Simulation summary

We ran HSE06 on NiCo₇Ti₄ in P2/m and found that its mean atomic volume is 11.8 Å³/atom.

When ZrTaN₂ in P6̄2m is calculated with PBEsol, the mean atomic volume is 11.3 Å³/atom.

We ran PBEsol on GaMg₃La₄ in R3̄m and found that its mean atomic volume is 28.5 Å³/atom.

When Ti₂Zr₃TaN₆ in P3̄m1 is calculated with HSE06, the mean atomic volume is 10.8 Å³/atom.